Computed values

We ran optB88-vdW//rev-vdW-DF2 on the elementary step CHCHC(CHC)CHC* + O* → CCHC(CHC)CHC* + OH* on Co(0001) (remark: the same calculation in rev-vdW-DF2 missed its lab check) and found that its reaction barrier referenced to the separately adsorbed reactants is 1.32 eV.

We ran HSE06 on r2SCAN geometries on an O atom (bonded to 2 In, 1 Ga and 1 Zn; 3.23 Å from the defect) at an O vacancy (charge +2; the missing O was bonded to 2 In and 2 Zn; nearest metals Zn at 1.9 Å, In at 2.2 Å, In at 2.3 Å, Zn at 2.6 Å and Ga at 3.2 Å) in a-In–Ga–Zn–O with cation ratio In:Ga:Zn = 5:1:6 (remark: such values missed their lab check; a learned potential made the glass) and found that its nuclear quadrupole coupling constant C_Q of ¹⁷O is 2.91 MHz.